InGaZnO4 (R3m), +3% uniaxial strain along [0001] by DFT (PBEsol) -> strain energy per atom 5.554 meV per atom, stress along the uniaxial loading direction (positive for tension) 5.432 GPa
tetrataenite (NiFe), -3% uniaxial strain along [110], other dimensions held by PET-OMat-S (machine-learned potential) -> strain energy per atom 6.906 meV per atom, stress along the uniaxial loading direction (positive for tension) -6.461 GPa
CsRbCd2F6 (Fm-3m), +2% uniaxial strain along [111] by DFT (PBE) -> strain energy per atom 0.999 meV per atom, stress along the uniaxial loading direction (positive for tension) 0.999 GPa
GaIn2Sc2N5 (R3m, rhombohedral), +1% biaxial strain in the (0001) plane, other dimensions held by DFT (PBEsol) -> strain energy per atom 3.378 meV per atom, average in-plane stress (σxx + σyy)/2 (tensile > 0) 4.788 GPa
Li2TaNbO6 (C2), +1% uniaxial strain along [010] by MACE-MPA-0 (machine-learned potential) -> strain energy per atom 0.609 meV per atom, stress along the uniaxial loading direction (positive for tension) 1.508 GPa
GaInAl2O6 (R3, rhombohedral), +0.8% uniaxial strain along [11-20] by PET-OMAD-S+D3(BJ) (machine-learned potential) -> strain energy per atom 0.578 meV per atom, stress along the uniaxial loading direction (positive for tension) 2.446 GPa
ordered Si0.375Ge0.625 (Pm, monoclinic), +2% biaxial strain in the (010) plane, other dimensions held by DFT (PBE) -> strain energy per atom 9.598 meV per atom, average in-plane stress (σxx + σyy)/2 (tensile > 0) 3.285 GPa
α-Sn (Fd-3m), -0.5% biaxial strain in the (001) plane by GFN1-xTB (tight binding) -> strain energy per atom 0.312 meV per atom, average in-plane stress (σxx + σyy)/2 (tensile > 0) -0.290 GPa
tetragonal BaO2 (I4/mmm, tetragonal), +1.6% biaxial strain in the (100) plane by PBE+D3(BJ) -> strain energy per atom 3.000 meV per atom, average in-plane stress (σxx + σyy)/2 (tensile > 0) 1.940 GPa
NiCoFe (P2/m, monoclinic), +1.6% uniaxial strain along [001] by EAM (force field) -> strain energy per atom 2.221 meV per atom, stress along the uniaxial loading direction (positive for tension) 3.914 GPa
anti-litharge CuI, -1% uniaxial strain along [110] by PBE+D3(BJ) -> strain energy per atom 0.019 meV per atom, stress along the uniaxial loading direction (positive for tension) -0.032 GPa
TaAsCl, freestanding sheet, +0.8% uniaxial strain along a shortest lattice vector by PET-MAD-S 1.6 (machine-learned potential) -> strain energy per atom 0.311 meV per atom, in-plane uniaxial stress (+ tensile, − compressive) 0.375 N/m